AuTa (P4/nmm), -1.2% [100] uniaxial strain; PET-OMAD-S (machine-learned potential); mean atomic volume 17.1 Å³ per atom